Task: estimate the r2SCAN+U+rVV10 result for NaMnCrBr₆ in P312, no. 149.
Answer: net spin moment 0.89 Bohr magnetons per atom

Q: What does r2SCAN meta-GGA give for LiIrB in Fddd, no. 70?
A: The formation energy from the elements is -0.50 eV per atom.

Q: What does r2SCAN+rVV10 give for Rb₇Au₃W₂O₈ in Cm, no. 8?
A: The formation energy from the elements is -1.63 eV per atom.

Q: What does DFT (PBEsol) give for CdZn₅ in P6̄m2, no. 187?
A: The crystallographic density Dx is 7.92 g/cc and the density of states at the Fermi level is 0.24 per eV per atom.